First-principles data

Q: What does full matrix elements in PBEsol, on HSE06's bands give for K2LiGaF6 [Fm-3m] (carriers: electrons)?
A: The electron mobility from full matrix elements is 20 cm²/(V s).

Task: estimate the full matrix elements in PBEsol, on HSE06's bands result for tetragonal NaBeN [P4/nmm] (carriers: electrons).
Answer: electron mobility from full matrix elements 93 cm²/(V s)